Simulation summary

(2×1) phase of H-covered Si(001), band of the bend of H bonded to two Si (the lower in wavenumber of 2 such; one mode per cell) at the reacting site after the step H* + H* → H2(g) (with both atoms from the first of two neighbouring top atoms that aren't dimerised (SiH-H and SiH-H); each site atom also has an outer H), 2.4 nm² cell by rev-vdW-DF2 (remark: not checked against measurements; the product may have lower forms) => infrared band strength per cell for out-of-plane polarisation 0.0 km/mol
amorphous SiO2 with 4.1 OH per nm², band of the bend of OH bonded to Si (mixed with the Si-O stretch of OH bonded to Si; motion of the slab's own bonds; the lower in wavenumber of 2 such; one mode per cell) at the reacting site before the step O-H* + SiCl4 → O-SiCl3* + HCl, 1.5 nm² cell by GGA-PBEsol (remark: not checked against measurements; one small patch, and a learned potential made the glass; less sure, as it couples to atoms that were held) => infrared band strength per cell for out-of-plane polarisation 21 km/mol